Computed values

Task: estimate the HISS result for interstitial O in amorphous In-Ga-Zn oxide (In:Ga:Zn = 1:2:1) (at a site where it rests at charge 0 as a peroxide ion, with O bonded to Ga at 1.87 Å, Zn at 2.22 Å, and O bonded to Zn at 1.96 Å, In at 2.15 Å) (remark: a learned potential made the glass; not checked against measurements, and a related check on crystals missed; a single hole may be bound too weakly; one site in one model).
Answer: effective U parameter (correlation energy) -1.76 eV

Q: What does r2SCAN+rVV10 give for one Ti atom on suspended single-layer 1H-WS2 containing one W vacancy (remark: this method missed its lab check)?
A: The binding energy at the global-minimum site with respect to the free atom, positive if bound is 12.21 eV, the ΔE at the most stable site vs. bulk Ti is -7.33 eV and the energy at the most stable site relative to an adatom on the pristine sheet is -10.33 eV.

Task: estimate the r2SCAN-D4//ωB97X-D3(BJ) result for the gas-phase dissociative electron attachment e⁻ + GaH(NH2) → GaH⁻ + NH2 (remark: not checked against measurements).
Answer: thermodynamic threshold energy at 0 K 1.97 eV

Q: What does TASK on r2SCAN geometries give for 3C-SiC (space group F-43m) with 0.926% of the Si atoms replaced by As (4.5×10²⁰ cm⁻³) (neutral dopants arranged periodically, fixed undoped r2SCAN cell, without spin-orbit interaction) (remark: not checked against measurements)?
A: The ε_F − ε_c for rigid undoped-host bands at matched electron concentration is 0.324 eV and the g(E_F) of the undoped host in the rigid-band model at equal electron concentration is 2.2e+21 per eV per cm³.

Task: estimate the r2SCAN+rVV10 result for the Ruddlesden-Popper form of Ca2ZrO4 (stress-free, space group Pbca, the ideal Ruddlesden-Popper cell's axes a ≤ b) (remark: this method missed its lab check).
Answer: frequency of the a-polarised soft phonon 104 1/cm, soft phonon frequency for polarization along b 104 1/cm, soft-mode wavenumber along c 199 1/cm, fraction of the a-axis ionic permittivity due to the soft mode 0.12, ratio of the soft-mode dielectric strength to the ionic permittivity along b 0.12 and soft-mode fraction of the ionic dielectric tensor component ε_ion,cc 0.27

Task: estimate the B3LYP-D4/C-PCM result for the first transition state in the aqueous cleavage of the Ge-S bond of Ge(OH)3-SGeH3 (a cluster model of sulfur-passivated germanium) by H2O2 (keeping its O-O bond) (3 further explicit waters, etchant at 1 mol/L, associative path; at this point: Ge-O forms and 2 H transfers).
Answer: internuclear distance of the scissile Ge–S bond to the leaving group 2.250 Å, imaginary frequency magnitude 575 1/cm, length of the forming Ge–O bond 1.977 Å and angle between the forming bond and the leaving-group bond 88 degrees

Q: What does hybrid DFT (HSE06) give for wurtzite-structure ZnO with 16.7% of its cation sites occupied by Be (single-domain, fully relaxed Zn40Be8O48 supercell, one special quasi-random structure) (remark: not checked against measurements)?
A: The e33 is 1.02 C/m², the e31 is -0.52 C/m², the e15 is -0.38 C/m² and the thin-film piezoelectric stress constant e31,f (clamped) is -0.98 C/m².

Task: estimate the r2SCAN-D4//ωB97X-D3(BJ) result for gaseous AsHMe (name: hydrido(methyl)arsenic) (remark: not checked against measurements).
Answer: vertical IP 8.77 eV, EA_v 0.76 eV, electron affinity E(optimized neutral) − E(optimized anion) 0.83 eV and vertical photodetachment energy of the anion 0.83 eV

Q: What does r2SCAN on r2SCAN+rVV10 geometries give for the reaction Si-O + HF → Si-F + H-O of one molecule with one Si-O bond in non-crystalline SiOₓ of composition x = 1.5 (Si44O66 cell) (single 1.65 Å Si-O bond singled out for a low TS, attacked Si center bearing 3 O and 1 Si, outgoing O attached to 2 Si with its other bond 136° from the one that breaks) (remark: the same calculation in r2SCAN+rVV10 missed its lab check on reaction energies; the glass is a bond-switching model)?
A: The ΔE_rxn (vs. free molecule + empty glass, negative = favourable) is -0.17 eV.

Task: estimate the ωB97X-D3(BJ) result for gaseous SiMeF3 (name: trifluoro(methyl)silane).
Answer: Si Hirshfeld charge 0.59 e, q_Hirshfeld(CH₃) -0.02 e and Hirshfeld (stockholder) charge of each F atom -0.19 e

Q: What does rev-vdW-DF2 give for CH3N(CH2)CH2CH2N(CH3)CH3 loss from surface-bound Co(CH3N(CH2)CH2CH2N(CH3)CH3), with both fragments remaining adsorbed, on Co/Si-terminated CoSi(100) (remark: DFT didn't follow the whole path)?
A: The Co-N bond length in the transition state (breaking bond) is 3.38 Å, the absolute value of the transition-state imaginary frequency, frozen slab is 71 1/cm, the q_Bader(ads) at the TS is 0.04 e and the ZPE correction to the forward barrier is -0.04 eV.

Task: estimate the ωB97X-D3(BJ) result for the gas-phase abstraction Co(tmeda)Cl2 + SiH3 → Co(tmeda)Cl + SiH3Cl (tmeda: tetramethylethylenediamine).
Answer: S(TS) − S(separated reactants) at 298 K and 1 bar on the triplet path -172.8 J/(mol K) and ZPE(TS) − ZPE(separated reactants) for the triplet channel 10.1 kJ/mol

Q: What does DFT (r2SCAN) give for a dangling bond on an As atom bonded to three Ga, near the HfO2–GaAs(110) interface (1.1 Å into the GaAs from interface 2, lower (110) face of GaAs against HfO2) (remark: one site in one model; the same calculation in HSE06 failed its lab check on Si and SiC)?
A: The U_eff (q = 0) is 0.79 eV.

Task: estimate the LDA on r2SCAN+rVV10 geometries result for La(Hf) substitutional point defect at the 180° domain wall with (100) wall plane in FE orthorhombic Pca2_1 Hf0.5Zr0.5O2 (with the tetragonal pattern reversed and the polar layers in register, cations ordered in planes that alternate along c, charge -1, defect at (0, 0, 0) of the non-polar parent's cell, one defect per 51 Å² of wall, wall moving with oxygen crossing the cation plane) (remark: not checked against measurements).
Answer: total barrier to moving the same area of domain wall with no defect present 0.138 eV

Task: estimate the ωB97M-V/SMD//B3LYP-D4 result for the second transition state in the aqueous cleavage of the As-O bond of As(OH)2-OAs(OH)2 (a cluster model of the native oxide of a III-V compound of As) by OH⁻ (3 further explicit waters, etchant at 1 mol/L, associative path; at this point: As-O breaks).
Answer: WBI of the As–O bond to the leaving group 0.06, IAO charge on the central As atom 1.36 e and intrinsic atomic orbital (IAO) charge of the departing oxygen -1.15 e

Q: What does r2SCAN-D4//ωB97X-D3(BJ) give for gaseous WO2I2 (name: diiododioxotungsten) (remark: not checked against measurements; probably a little low, as the bonds to iodine come out too short)?
A: The EA_v is 1.82 eV and the vertical photodetachment energy of the anion is 2.64 eV.

Q: What does hybrid DFT (HSE06) give for the Cu_C defect in diamond (carbon) (charge +1, spin 1, about C3v symmetry, nucleus: C with 4 C at 1.49 to 1.56 Å, 2.57 Å from the atom with the most spin, mean of 6 alike)?
A: The A_iso(¹³C) is -5.35 MHz, the ¹³C anisotropic hyperfine parameter b (A∥ = a + 2b) is 1.29 MHz, the N↑ − N↓ in the atom's Voronoi cell is 0.011 electrons and the integrated s spin density inside the atomic PAW sphere is -0.002 electrons.

Task: estimate the RPBE result for an isolated Ru adatom on Cu(100) under 3% biaxial compressive strain (remark: the same calculation in r2SCAN+rVV10 missed its lab check on metal adatoms).
Answer: E_b of the adatom relative to the free atom (negative = bound) -3.165 eV

Q: What does HSE06 + transition-state theory with a kT/h prefactor give for host O atom near the interface of a-HfO2 on a-In3GaZn2O8 (1.2 Å into the amorphous HfO2 from interface 2, total charge +1, reaction: O-H → H on another O, sought towards the channel's middle) (remark: one path at one site in one model; not checked against measurements)?
A: The log10 of the zero-point-energy-corrected forward reaction frequency in Hz (s⁻¹) at 125 °C is 10.9 and the log10 of the zero-point-energy-corrected forward reaction frequency in Hz (s⁻¹) at 400 °C is 12.0.

Task: estimate the r2SCAN + spin-orbit coupling result for D023 zirconium trialuminide (r²SCAN geometry).
Answer: Sharvin conductance per unit area through the (001) plane 0.292 ×10¹⁵ S/m², Sharvin conductance per unit area through the (100) plane 0.432 ×10¹⁵ S/m², Sharvin conductance per unit area through the (110) plane 0.430 ×10¹⁵ S/m², Sharvin conductance per unit area through the (101) plane 0.429 ×10¹⁵ S/m² and Sharvin conductance per unit area through the (111) plane 0.427 ×10¹⁵ S/m²

Q: What does transition-state theory on PBEsol give for a single Rh adatom at an Zn-substituted A-type step of Rh(111), with every second edge atom replaced by Zn (remark: the same calculation in r2SCAN+rVV10 missed its lab check on barriers; the added element's arrangement is assumed; the prefactor is assumed, and may be tenfold off)?
A: The frequency per pathway of exchange descent at the step edge at 25 °C is 3.7e+08 s⁻¹, the frequency per pathway of exchange descent at the step edge at 100 °C is 2.1e+09 s⁻¹, the frequency per pathway of exchange descent at the step edge at 250 °C is 1.5e+10 s⁻¹ and the frequency per pathway of exchange descent at the step edge at 400 °C is 4.4e+10 s⁻¹.

Task: estimate the LAK on r2SCAN geometries result for an O atom (bonded to 2 In and 2 Zn at 1.99 to 2.18 Å) in amorphous oxide with a metal composition of In:Ga:Zn = 2:1:1 (undefected host, quenched structure no. 5) (remark: such values missed their lab check; a learned potential made the glass).
Answer: ¹⁷O NMR quadrupolar coupling parameter C_Q -1.54 MHz

Q: What does DFT (r2SCAN) give for Zn migration by the interstitial mechanism in alpha-quartz SiO2 [P3221] (path: the lowest for long-range travel along one line, charge 0) (remark: a rival form or path lies close; not checked against measurements)?
A: The migration volume (positive if pressure raises the barrier) is 7.4 Å3, the biaxial strain sensitivity of the activation energy for migration, (001) plane, tension positive is -49 meV/%, the min. dE_m/dε over orientations (uniaxial stress ∥ [100], tensile ε > 0) is -37 meV/% and the largest (most positive) strain coefficient of the migration energy among orientations, under uniaxial tension along [100] is -2 meV/%.

Task: estimate the r2SCAN+rVV10 result for the reaction NH3(g) + H* → NH2* + H2(g) (exchange with a surface group; the molecule's H atom bonds to the surface group's H atom, and the rest of the molecule stays on the surface) at a surface Al atom on otherwise bare AlN(11-20) (1.07 nm² slab cell).
Answer: d(H–H) at the TS (bond formed) 0.90 Å, TS bond length of the N–H bond that is cleaved 1.58 Å, TS bond length of the Al–H bond that is cleaved 1.89 Å and minimum possible magnitude of the imaginary frequency at the saddle point 555 1/cm

Q: What does hybrid DFT (HSE06) give for a-SiO2/a-InGaZnO4 interface with a nearby oxygen vacancy (interface 1, depth 3.3 Å into a-InGaZnO4, CN(Ga) = 1, CN(In) = 1, CN(Zn) = 2) (remark: one site in one model)?
A: The total spin magnetisation in charge state +2 is 0.00 Bohr magnetons and the shortest Ga-Zn distance across the vacancy in charge state +2 is 3.01 Å.

Q: What does r2SCAN ΔSCF on r2SCAN+rVV10 geometries give for an N atom (in C4H12NSi; bonded to 2 C and Si; accepting an H bond from O) of the adsorbed product of the step O-H* + SiH2(NEt2)2 → O-SiH2(NEt2)* + HNEt2 on hydroxylated α-Al2O3(0001) surface with 15.3 bridging OH groups per nm² (adsorption density 0.73 nm⁻²) (remark: not checked against measurements; the product may have lower forms)?
A: The core-level N 1s binding-energy shift (relative to N bonded to 2 C and Si in gaseous SiH2(NEt2)2) is -0.73 eV, the initial-state part of the N 1s shift (relative to N bonded to 2 C and Si in gaseous SiH2(NEt2)2) is 0.03 eV and the final-state (screening) part of the N 1s shift (relative to N bonded to 2 C and Si in gaseous SiH2(NEt2)2) is -0.76 eV.

Q: What does r2SCAN+rVV10 give for O adsorbed on free-standing monolayer 1T-PtS2 (remark: such values missed their lab check)?
A: The ε(+1/0) − E_v is -0.32 eV, the E_c − ε(+1/0) is 2.38 eV, the CTL (+1/0) w.r.t. vacuum is -7.00 eV, the ε(0/−1) − E_v is 2.40 eV, the E_c − ε(0/−1) is -0.34 eV and the CTL (0/-1) w.r.t. vacuum is -4.28 eV.

Task: estimate the r2SCAN + one-dimensional multiphonon theory with HSE06 coupling result for Pd on Si's site in 4H-SiC [P63mc] (on the hexagonal site of Si, net spin 2 μB at charge 0 and 3 μB at charge -1) (remark: other routes probably dominate; such values missed their lab check badly, and real capture can be far faster).
Answer: σ_n(T = 300 K) for direct multiphonon capture of an electron at a defect of charge 0 3.8e-21 cm²

Task: estimate the DFT (r2SCAN) result for a Ga atom (bonded to 4 O; 3.54 Å from the defect) at an O vacancy (charge +2; the missing O was bonded to 4 Ga; nearest metals Ga at 2.2 Å, Ga at 2.2 Å, Ga at 2.5 Å, Ga at 2.7 Å and Ga at 3.5 Å) in amorphous oxide of In and Ga in the atomic ratio 1:5 (remark: not checked against measurements; a learned potential made the glass; without the cell's charged background, about 0.2 eV higher per unit of positive charge; with the core hole its sign may differ).
Answer: initial-state Ga 1s binding energy relative to the average for gallium in the defect-free film -0.24 eV and initial-state Ga 1s core-level binding energy shift relative to the same atom in the defect-free structure -0.43 eV

Task: estimate the ωB97M-V//r2SCAN+rVV10 result for the reaction Al(HCOO)* + 2 F* → Al vacancy + AlF2(HCOO)(g) at a top Al atom (originally bonded to 5 F) on surface site with coordination number 5 on α-AlF3(01-12) (lateral cell area of 1.92 nm²) (remark: not checked against measurements).
Answer: desorption energy of the volatile etch product 6.26 eV

Task: estimate the ωB97M-V//ωB97X-D3(BJ) result for the gas-phase dissociation Si(NMe2)2(OiPr)⁻ → Si(NMe2)(OiPr) + NMe2⁻ (remark: not checked against measurements).
Answer: D(0 K) 2.55 eV

Task: estimate the B2GP-PLYP-D3(BJ)//ωB97X-D3(BJ) result for the dissociative (e,2e) ionization of gas-phase SbCl2(SH) to SH⁺ and neutral SbCl2 (remark: not checked against measurements).
Answer: thermodynamic threshold energy at 0 K 12.85 eV